Q: What does HISS give for a substitutional silver impurity at the iron site in K2FeGeTe4 (I-42m) (1-in-4 replacement) (remark: doubtful)?
A: The theoretical widest gap in the density of states around E_F is 1.102 eV and the theoretical energy separation between the highest filled and lowest empty states is 1.102 eV.

Task: estimate the HSE12s result for a neutral arsenic-on-gallium antisite (site 2 of 3) in In3Ga3P5As (Pm) (24-site supercell).
Answer: theoretical widest gap in the density of states around E_F 0.230 eV, theoretical energy separation between the highest filled and lowest empty states 0.230 eV, total spin magnetic moment of the cell 0.000 μ_B and maximum site-projected spin moment 0.000 μ_B

Q: What does HSE give for O substituting for Cl (3-fold site) in Y2NCl3 (Pbcn) (1 in 12)?
A: The theoretical widest gap in the density of states around E_F is 2.574 eV, the theoretical energy separation between the highest filled and lowest empty states is 1.777 eV, the total spin magnetic moment of the cell is 1 μ_B and the maximum site-projected spin moment is 0.774 μ_B.

Q: What does GGA-PBEsol give for SnSiGe2 (C222)?
A: The theoretical widest gap in the density of states around E_F is 0.289 eV and the theoretical energy separation between the highest filled and lowest empty states is 0.289 eV.